DFT results

[r²SCAN] orthorhombic Ba3Cu2Ga9 in Immm: ΔHf = -0.36 eV/atom
[r²SCAN] tetragonal V2MoAl in P4/mmm: ΔHf = -0.20 eV/atom
[r²SCAN] tetragonal BaCaIr2N2 in P-4m2: ΔHf = -0.72 eV/atom
[r²SCAN] NaLaRhH5 in P4/nmm: ΔHf = -0.51 eV/atom
[r²SCAN] La2Ru4Ge3P in P4mm: ΔHf = -0.85 eV/atom
[r2SCAN+rVV10] monoclinic NaTlCuBr3 in P2_1/m: ΔHf = -1.01 eV/atom
[r2SCAN+rVV10] monoclinic Sr2LaPaBi4 in P2/m: ΔHf = -0.95 eV/atom
[r2SCAN+U+rVV10] triclinic CsV2I8 in P-1: ΔHf = -0.66 eV/atom